N12-SX predicts that K2Cd3SnP4 (space group P1) has a calculated gap between filled and empty levels of 0.178 eV.

r²SCAN+rVV10 gives the (001) Si$_4$TiV surface (space group C2/m) (21.2 Å slab) a density of states within about 0.2 eV of the Fermi level of 0.386 states/eV per atom.